First-principles data

Calculations on Ni5CuSn6 [#164] with GGA-PBEsol yield a bulk modulus K of 122 GPa.
Experimentally, unstrained AlAs (zincblende, F-43m) has a bulk modulus of 77 GPa. Calculations on WZ aluminum arsenide (on the lattice of GaAs) with GGA-PBEsol yield a bulk modulus K of 76 GPa.